DFT results

AsGaIn≡As• centre near the interface of Al2O3 on As-terminated In0.5Ga0.5As(001), 1.4 Å into the In0.5Ga0.5As from interface 2, the lower As-terminated (001) face of In0.5Ga0.5As against Al2O3, total charge 0, reaction: As-H + H′2 → As-H′ + HH′; RPBE (remark: one path at one site in one model; an end point may not be fully relaxed; the path dips below its start; not checked against measurements); energy of the initial state relative to the neutral passivated site alone and H2 in the gas 0.47 eV